Computed values

With LDA, we obtain for AlAsBN (space group #156) a lowest optical phonon at the zone centre (negative if imaginary) of -31.75 cm⁻¹.
With PBEsol, we obtain for HfGeSi4N8 (space group Pm) a lowest optical phonon at the zone centre (negative if imaginary) of 67.67 cm⁻¹, a mean electronic relative permittivity of 4.996 and a long-wavelength refractive index (mean over directions) of 2.235.
With LDA, we obtain for the aluminum yttrium oxide AlYO3 (space group #156) a lowest optical phonon at the zone centre (negative if imaginary) of 147.1 cm⁻¹.
With PET-OMAD-S+D3(BJ) (machine-learned potential), we obtain for SnHfS4 (space group P-3m1) a lowest optical phonon at the zone centre (negative if imaginary) of 33.90 cm⁻¹.